formula, space group, system, method, total magnetic moment per atom [μB/atom]
L12 Mn3Sb, Pm-3m, "(111) surface, 6.5 Å film", rev-vdW-DF2, 2.3